* Pd3S (Cmcm, orthorhombic): r2SCAN-L density of states within about 0.2 eV of the Fermi level 0.386 states/eV per atom